When Ir (111) on top of SnO$_{2}$ (101) is calculated with r2SCAN+rVV10, the interface spacing is 1.96 angstrom.
When Ir (111) on top of Hf-terminated SrHfO$_{3}$ (101) is calculated with r2SCAN+rVV10, the interface spacing is 2.16 angstrom.
When Au (001) on top of CaF$_{2}$ (111) is calculated with r2SCAN+rVV10, the interface spacing is 2.65 angstrom.
When Ag(111) on Hf-ended SrHfO3(010) (orthorhombic perovskite structure) is calculated with r2SCAN+rVV10, the interface spacing is 2.46 angstrom.
When Ni (001) on top of CaCO$_{3}$ (10−14) is calculated with r2SCAN+rVV10, the interface spacing is 2.05 angstrom.
We ran r2SCAN+rVV10 on Mo (110) on top of TiO2-terminated BaTiO$_{3}$ (001) and found that its interface spacing is 1.84 angstrom.
When TiN (001) on top of LaScO$_{3}$ (010) is calculated with r2SCAN+rVV10, the interface spacing is 2.15 angstrom.
When Cu (001) on top of AlF$_{3}$ (10−10) is calculated with r2SCAN+rVV10, the interface spacing is 2.41 angstrom.
We ran r2SCAN+rVV10 on In (101) on top of ThO$_{2}$ (111) and found that its interface spacing is 2.68 angstrom.
We ran r2SCAN+rVV10 on Au (111) on top of baddeleyite-type HfO$_{2}$ (001) and found that its interface spacing is 2.07 angstrom.
We ran r2SCAN+rVV10 on Sb (0001) on top of NaCl (110) and found that its interface spacing is 2.98 angstrom.
When CuPd (110) on top of Sr-terminated SrSnO$_{3}$ (010) is calculated with r2SCAN+rVV10, the interface spacing is 2.36 angstrom.
When Ag (111) on top of tetragonal zirconia-type ZrO$_{2}$ (101) is calculated with r2SCAN+rVV10, the interface spacing is 2.47 angstrom.
We ran r2SCAN+rVV10 on Ag(111) on YF3(111) (β-YF3 structure) and found that its interface spacing is 2.18 angstrom.
We ran r2SCAN+rVV10 on Rh(001) on ZnTiO3(10−14) (ilmenite structure) and found that its interface spacing is 1.48 angstrom.
When TiAl(101) on AlF3(01−12) (rhombohedral trifluoride structure) is calculated with r2SCAN+rVV10, the interface spacing is 1.60 angstrom.
We ran r2SCAN+rVV10 on Sb (0001) on top of La$_{2}$SiO$_{5}$ (100) and found that its interface spacing is 2.79 angstrom.
When Co (0001) on top of Sr-terminated SrHfO$_{3}$ (101) is calculated with r2SCAN+rVV10, the interface spacing is 2.52 angstrom.
We ran r2SCAN+rVV10 on Co(0001) on ZrO2(101) (tetragonal zirconia structure) and found that its interface spacing is 1.75 angstrom.
We ran r2SCAN+rVV10 on Pt (111) on top of Ta$_{2}$O$_{5}$ (100) and found that its interface spacing is 2.13 angstrom.
We ran r2SCAN+rVV10 on CoAl (110) on top of MgO (001) and found that its interface spacing is 2.62 angstrom.
When Ag (001) on top of Mg-terminated KMgF$_{3}$ (001) is calculated with r2SCAN+rVV10, the interface spacing is 2.71 angstrom.
When Pd(111) on YAlO3(001) (orthorhombic perovskite structure) is calculated with r2SCAN+rVV10, the interface spacing is 1.95 angstrom.
We ran r2SCAN+rVV10 on Cu3Au(111) on Li2CO3(001) (zabuyelite structure) and found that its interface spacing is 2.55 angstrom.
When Rh (001) on top of LaScO$_{3}$ (001) is calculated with r2SCAN+rVV10, the interface spacing is 1.63 angstrom.
We ran r2SCAN+rVV10 on Bi (0001) on top of MgF$_{2}$ (101) and found that its interface spacing is 2.95 angstrom.
When Bi(0001) on TiO2(101) (rutile structure) is calculated with r2SCAN+rVV10, the interface spacing is 2.56 angstrom.
We ran r2SCAN+rVV10 on Cu(111) on LaOBr(001) (matlockite structure) and found that its interface spacing is 2.78 angstrom.
When Na (110) on top of Mg-terminated KMgF$_{3}$ (001) is calculated with r2SCAN+rVV10, the interface spacing is 2.39 angstrom.
When Pd (111) on top of KMgF$_{3}$ (110) is calculated with r2SCAN+rVV10, the interface spacing is 2.19 angstrom.
We ran r2SCAN+rVV10 on Ag(111) on LiYF4(112) (scheelite structure) and found that its interface spacing is 2.43 angstrom.
When TiN (001) on top of LaAlO$_{3}$ (11−20) is calculated with r2SCAN+rVV10, the interface spacing is 2.02 angstrom.